Simulation summary

2D GeS (monolayer, SnS prototype), at +2% strain along the zigzag axis with the other axis held, uniform polarization reversal at fixed lattice by LDA (remark: not checked against measurements) → polarization switching barrier 59.14 meV per 4-atom cell